{"compound": "ordered PbGe0.25Sn0.75", "space_group": "Amm2", "method": "DFT (LDA)", "lowest zone-center optical phonon frequency (negative if imaginary) [cm^-1]": 23.33}
{"compound": "strontium orthosilicate", "space_group": "Fddd", "method": "DFT (PBEsol)", "G_Hill [GPa]": 30.79, "VRH Young's modulus [GPa]": 82.99, "ν_VRH": 0.348, "aggregate compressional wave velocity VP [km s⁻¹]": 5.570, "polycrystalline shear wave velocity [km s⁻¹]": 2.690}
{"compound": "PdGeTe4", "space_group": "P2/m", "method": "r2SCAN+rVV10", "near-Fermi-level density of states (DOS, window half-width ≈ 0.2 eV) [states/eV per atom]": 0.497}
{"compound": "V2Nb3CN4", "space_group": "P3m1", "method": "PET-OMat-S (machine-learned potential)", "elastic modulus C44 [GPa]": 160.7, "ν_VRH": 0.244, "aggregate compressional wave velocity VP [km s⁻¹]": 8.900, "polycrystalline shear wave velocity [km s⁻¹]": 5.181, "ΘD (elastic) [K]": 787.0}
{"compound": "BaScNi2Si2", "space_group": "P4mm", "method": "DFT (r2SCAN)", "remark": "without LO-TO splitting", "ω_max(Γ) [cm^-1]": 338}
{"compound": "Y-Zr-Zn-Cd compound Y2Zr2Zn3Cd", "space_group": "I4mm", "method": "PET-MAD-S 1.6 (machine-learned potential)", "polycrystalline shear wave velocity [km s⁻¹]": 1.858, "ΘD (elastic) [K]": 224.7}
{"compound": "MgCd4Se5", "space_group": "R3m", "system": "+2.4% biaxial strain in the (0001) plane", "method": "hybrid DFT (HSE06)", "average volume per atom [Å^3/atom]": 29.3}
{"compound": "magnesium sulfate", "space_group": "Pmn2_1", "method": "DFT (r2SCAN)", "crystal density [g/cm^3]": 3.148, "mean nearest-neighbour distance [Å]": 1.566, "lattice parameter a [Å]": 5.884, "unit cell dimension b [Å]": 4.685, "lattice parameter c [Å]": 4.606, "avg. NN distance at the Mg site (6 neighbors) [Å]": 2.106, "expt.": "MgSO4 (orthorhombic): density = 2.93 g/cm³ (observed density)"}
{"compound": "SnGeSi4", "space_group": "Cm", "method": "hybrid DFT (HSE06)", "average volume per atom [Å^3/atom]": 22.6}
{"compound": "ordered PdIn0.5Al0.5", "space_group": "P4/mmm", "method": "hybrid DFT (HSE06)", "near-Fermi-level density of states (DOS, window half-width ≈ 0.2 eV) [states/eV per atom]": 0.273}
{"compound": "titanium vanadium germanide (TiVGe)", "space_group": "Ima2", "method": "DFT (r2SCAN)", "enthalpy of formation [eV per atom]": -0.41}
{"compound": "SnCaSeTe", "space_group": "Pmm2", "method": "hybrid DFT (HSE06)", "calculated Eg [eV]": 0.50}